DFT-PBEsol run on CuAg5Al9 (C2) finished: density of states within about 0.4 eV of the Fermi level = 0.332 states/eV per atom, energy of mixing from Ag2Al3 and Cu2Al3 in the Immm structure = 9.822 meV/atom
DFT-PBEsol run on TiFe2Rh (F-43m) (remark: without LO-TO splitting) finished: top optical phonon = 256 cm-1
DFT-r2SCAN run on CsCl-type iron monosilicide, Ni_Fe defect, 1 in 16 finished: spin polarisation near the Fermi level = 20.65 %, net spin moment of the cell = 2.13 μB, largest spin moment on one atom = 0.493 μB
DFT-r2SCAN run on Ca2N (dicalcium nitride), (11-20) slab, about 7 Å thick, with Ba for the outermost Ca finished: work function = 1.98 eV
M11 run on K2Ag2TiS4 (P1) finished: reflectance at 589 nm = 9.166 %, refractive index at 589 nm = 1.868, extinction coefficient at 589 nm = 0.000, refractive index at 193 nm = 2.139, extinction coefficient at 193 nm = 0.122
r2SCAN+D3(BJ)-ATM run on Ti6InBi (Pm-3), neutral Bi-on-Ti antisite, 32-atom cell, from the pure elements finished: defect formation energy = 0.73 eV
DFT (LDA) run on BiSbTe3 (R3m), sheet, 2 layers finished: computed smallest direct gap = 0.499 eV
DFT-r2SCAN run on TiAu3Zn2 (110) (P4/mmm), 4.3 Å film finished: surface energy = 1.08 J/m2
DFT-PBEsol run on V3Cr2Ru (P4/mmm) finished: lowest optical phonon at the zone centre (negative if imaginary) = 98.16 cm⁻¹
DFT-HSE06 run on Cd8S7Se (Pmm2), neutral v_S defect (site 2 of 5), 32-atom cell finished: computed widest gap near the Fermi level = 2.006 eV, computed gap between filled and empty levels = 2.006 eV
MS-B86bl run on Au2Ni3Sn2 (R-3m), neutral Au_i defect, 28-atom cell, from the pure elements (remark: doubtful: it includes the strain energy of another functional's geometry) finished: defect formation energy = 0.89 eV
DFT-HSE06 run on Bi2S2Se (010) (Immm), 8.3 Å film finished: ionization energy = 5.68 eV
HISS run on K2FeC4O4 (Fddd), Rh substituting for Fe, 1 in 4 finished: computed widest gap near the Fermi level = 2.820 eV, computed gap between filled and empty levels = 0.304 eV, net spin moment of the cell = 1 μB, largest spin moment on one atom = 0.073 μB
HSE12 run on NiIn2 (100) (Fddd), 7.9 Å film (remark: doubtful: it includes the strain energy of another functional's geometry) finished: surface energy = 0.83 J/m2
vdW-DF-cx run on LaRuIn4, (001) slab, about 15 Å thick (on the ordered crystal's own axes), with Sn for the outermost In finished: computed band gap = 0.00 eV
HISS run on Hf3O (11-20) (P6322), 13.8 Å film finished: computed band gap = 0.00 eV
AM05 run on BaCaAu2 (P4/mmm), (110) surface, 10.6 Å film (remark: doubtful) finished: density of states within about 0.2 eV of the Fermi level = 0.638 states/eV per atom
DFT-HSE06 run on Nb2W2Mo (010) (Fmm2), 9.0 Å film finished: density of states within about 0.2 eV of the Fermi level = 0.559 states/eV per atom
WC run on BaPdP (100) (I41md), 4.4 Å film (remark: doubtful) finished: density of states within about 0.2 eV of the Fermi level = 0.500 states/eV per atom
DFT-r2SCAN run on ZrSc3N4 (Pm-3m), neutral v_Sc defect, 32-atom cell, from the pure elements finished: defect formation energy = 5.75 eV
N12 run on Ta3WRu2, (101) slab, about 9 Å thick ({310} on the underlying cubic axes), with Cu for the outermost Ru finished: work function = 4.22 eV
DFT (LDA) run on Ti2Pt2In, (100) slab, about 7 Å thick (on the ordered crystal's own axes) finished: computed band gap = 0.00 eV
r2SCAN+SOC run on Sc2Sb (101) (P4/nmm), 3.7 Å film finished: work function = 2.30 eV
DFT-r2SCAN run on CrCoB (110) (Fmmm), 3.5 Å film (remark: doubtful: differences from other cells or methods may come from unequal k-meshes, smearings or other settings) finished: largest spin moment on one atom = 2.966 μB
PBEsol+DMFT run on CaLaCo4P4 (P4/mmm) finished: largest lasting moment of a d shell in the paramagnet = 0.346 μB, largest instantaneous moment of a d shell = 1.398 μB, mass enhancement of the quasiparticles = 1.585
DFT-PBEsol run on ferroelectric lithium niobate (R3c) finished: bulk modulus = 116 GPa; vs experiment: bulk modulus 112 GPa
DFT-HSE06 run on BaMgSiS4 (P21/m), neutral Mg vacancy, 28-atom cell finished: mean outward shift of the defect site's first shell of neighbours = 0.052 Å, largest shift of a host atom = 0.781 Å
MACE-MPA-0 (machine-learned potential) run on Co2Zn2SnGe (Amm2) finished: volume = 16.0 Å³/atom
DFT-PBEsol run on Sc5HfZn6 (Cmmm) finished: volume = 17.8 Å³/atom
rVV10 run on Sb4AsTe7 (P-3m1), P substituting for As, 1 in 4 finished: density of states within about 0.4 eV of the Fermi level = 0.394 states/eV per atom
optB88-vdW run on Sr2Rh (311) (Fm-3m), 10.9 Å film (remark: doubtful: the cells may differ in a second way, such as a distortion that only some of them made, so their differences needn't come from the stated change) finished: density of states within about 0.2 eV of the Fermi level = 0.688 states/eV per atom
DFT-PBEsol run on RbH3O2 (Cmc21), Cs substituting for Rb, 1 in 6 finished: computed widest gap near the Fermi level = 4.373 eV, computed gap between filled and empty levels = 4.373 eV